B1 lead selenide
functional: PBEsol0
calculated minimum vertical band gap: 1.048 eV
experiment: smallest direct gap = 0.29 eV (rocksalt, 300 K)

ordered SrZr$_{0.5}$Ti$_{0.5}$O$_3$ in #87
functional: PBE0
calculated minimum vertical band gap: 5.051 eV

ordered GeS$_{0.5}$Te$_{0.5}$ in #8
functional: PBEsol
calculated minimum vertical band gap: 0.427 eV

Hf3Zr3N4O6 in Cm, +3% uniaxial strain along [010]
functional: TPSS
calculated minimum vertical band gap: 3.052 eV

BeCdNCl in P3m1, at 20 GPa
functional: GW (G₀W₀@PBE)
calculated minimum vertical band gap: 1.389 eV

osmium monosilicide (OsSi) in #198, on the lattice of FeSi
functional: r2SCAN
calculated minimum vertical band gap: 0.409 eV
experiment: unstrained OsSi (cubic, P213): band gap = 0.34 eV

Mg2SeSO8 in Amm2
functional: PBE+U
calculated minimum vertical band gap: 3.724 eV

ordered ZnGa$_{0.5}$Al$_{1.5}$O$_4$ in #8, -1% uniaxial strain along [001]
functional: LDA
calculated minimum vertical band gap: 2.149 eV

ordered K$_{1.5}$Li$_{0.5}$CrO$_4$ in #164
functional: HSE06
calculated minimum vertical band gap: 4.343 eV

BiScO3 in R3c, -1.5% biaxial strain in the (0001) plane
functional: GW (G₀W₀@PBEsol)
calculated minimum vertical band gap: 4.091 eV

ordered Si$_{0.5}$Ge$_{1.5}$N$_2$O in #1, -0.8% uniaxial strain along [010]
functional: PBE+D3(BJ)
calculated minimum vertical band gap: 3.140 eV

PbFCl-type SrFCl, +3% uniaxial strain along [100], other dimensions held
functional: PBEsol
calculated minimum vertical band gap: 5.747 eV